CoPd3Cu2 (P4/mmm), (001) surface, ending in Cu over Pd and Cu; r²SCAN; WF 4.5 eV
hexagonal delafossite CuO$_{2}$Y, native copper interstitial (Cu$_{\mathrm{i}}$); r²SCAN with HSE06 band edges (remark: further charges may be stable); no. of unpaired e⁻ (charge +1) 0.00; no. of unpaired e⁻ (charge 0) 1
Zr2Ni7 (C2/m), (110) surface, ending in Ni over Zr, Ni and Ni; r²SCAN; WF 3.6 eV
prilocaine (P$\bar{1}$); r²SCAN+rVV10 with HSE06 band edges; p-type pinning energy E$_{pin}$(p) − E$_{VBM}$ 0.87 eV; depth of the n-type pinning level below E$_{C}$ 1.88 eV
CaIn (Pm-3m), (111) surface, ending in half a plane of In over Ca; r²SCAN; tensile surface stress τ averaged over in-plane directions 1.0 N/m
Ca$_{6}$GaN$_{5}$ (P6$_{3}$/mcm), praseodymium-for-calcium substitution (PrCa), growth conditions most conducive to defect formation; r²SCAN with HSE06 band edges; formation energy (E$_{F}$ = E$_{g}$/2) -0.45 eV
2H-copper aluminum dioxide, native copper interstitial (Cu$_{\mathrm{i}}$), growth conditions most conducive to defect formation; r²SCAN with HSE06 band edges; E$_{form}$ at the VBM (q = +1) 1.93 eV
rhombohedral samarium oxide fluoride, zirconium-for-samarium substitution (ZrSm); r²SCAN with HSE06 band edges (remark: 4f levels left out); (0/+) donor level above the valence band 5.31 eV; (0/+) donor level below the conduction band 0.93 eV; (-/0) acceptor level above the valence band 5.50 eV; (-/0) acceptor level below the conduction band 0.74 eV
quartz (silicon(IV) oxide) (P3$_{2}$21), carbon–vacancy defect pair (CO–VO); PBE0 (remark: C_O–v_O(+1) has rearranged away from the named sites; C_O–v_O(0) has rearranged away from the named sites); (0/+) donor level above the valence band 4.12 eV
CeHf$_{3}$O$_{8}$ (P$\bar{1}$); r²SCAN; Hf–O nearest-neighbor distance 2.01 Å; Ce–O nearest-neighbor distance 2.14 Å
Br$_{6}$MnNi$_{2}$ (C2/m); HSE06; calculated monolayer energy gap 3.07 eV
manganese tetraboride (Pnnm), dilute lanthanum-for-manganese substitution (LaMn); r²SCAN (remark: with a chemical potential of -1.18 eV for the replaced atom); enthalpy of solution from the pure element 9.61 eV
dicalcium stannate (Pbam), nitrogen-for-oxygen substitution (NO), 4g site at (0.23, 0.05, 0); r²SCAN with HSE06 band edges; 0–0 transition energy for hole capture starting from charge state -1 2.53 eV; lattice reorganization energy λ (h⁺ capture, initial q = -1) 0.99 eV; mean energy of the phonons coupled to hole capture by a centre of charge -1 52 meV; lower bound to the Huang-Rhys S factor for hole capture at a centre in charge state -1 18.9; classical NMP hole-capture barrier (initial charge state -1) 0.59 eV; E$_{em}$ (radiative h⁺ capture, initial charge -1) 1.53 eV
BaCoO$_{6}$Se$_{2}$ (Pnma), (101) face, top layer Ba, then 2 O, from the bulk band edges; HSE06; valence band maximum below the vacuum level 5.9 eV
wurtzite AlN (P63mc), Be on Al's site next to Li on Al's site; HSE06; (3-/2-) triple acceptor level above the valence band 2.81 eV; (3-/2-) triple acceptor level below the conduction band 2.79 eV
Mg$_{2}$O$_{3}$Zn (Cmc2$_{1}$), magnesium vacancy (VMg); r²SCAN with HSE06 band edges; no. of unpaired e⁻ (charge -1) 1; no. of unpaired e⁻ (charge -2) 0.00
indium gallium zinc oxide (P2/m), oxygen vacancy (VO), ordered mixed crystal; r²SCAN; metastable (+/2+) double donor level above the valence band 1.68 eV; metastable (0/+) donor level above the valence band 1.31 eV
ZrSiO4 (I41/amd), Fe migration by the interstitial mechanism, zircon-type, charge 0, unpaired electrons: 2; r²SCAN; migration barrier along [0 0 1] 0.40 eV; E$_{m}$ (3D, upper bound) 2.64 eV
BaAl4O7 (Pmn21), Cl on O's site, site 4b at 0.13 0.73 0.83, in the growth that favours it most; r²SCAN with HSE06 band edges; formation energy (E$_{F}$ = E$_{g}$/2) 0.32 eV
strontium trisulfide (P$\bar{4}$2$_{1}$m), bromine-for-sulfur substitution (BrS), 4e site, x = 0.18, y = 0.68, z = 0.47, in the growth limit that most favours the defect; r²SCAN with HSE06 band edges; formation energy (E$_{F}$ = E$_{g}$/2) 1.29 eV
2H-tungsten(IV) selenide (P6$_{3}$/mmc), chlorine–molybdenum defect pair (ClSe–MoW); r²SCAN; pairing energy (Cl$_{\mathrm{Se}}^{+}$ + Mo$_{\mathrm{W}}^{0}$ -> (Cl$_{\mathrm{Se}}$-Mo$_{\mathrm{W}}$)$^{+}$, energy cost of separating the pair) 0.05 eV
Ga$_{2}$GeNa$_{2}$O$_{6}$ (C2/m), nitrogen-for-oxygen substitution (NO), Wyck. 4i, x/a = 0.25, y/b = 0, z/c = 0.31; r²SCAN with HSE06 band edges; zero-phonon energy for electron capture at a centre of charge 0 2.86 eV; reorganisation energy λ for electron capture by a centre of charge 0 1.15 eV; average phonon energy ⟨ħω⟩ for electron trapping at a defect of charge 0 64 meV; Huang–Rhys factor S (lower bound, electron capture, q = 0) 17.9; classical ΔE$_{b}$ for nonradiative electron capture at charge 0 0.65 eV; emission peak energy for radiative electron capture in charge state 0 1.72 eV
BaMgAsF (P4/nmm), Ba on Mg's site, in the growth that favours it most; r²SCAN with HSE06 band edges; formation energy (E$_{F}$ = E$_{g}$/2) 2.65 eV
AuInS$_{2}$ (Pccm); r²SCAN+rVV10; exfoliation energy normalised by in-plane area 21.6 meV/Å^2; E$_{exf}$ per atom 119 meV/atom; E$_{exf}$ (lower-energy stacking) 21.8 meV/Å^2; single-layer ionization energy (IE) 6.34 eV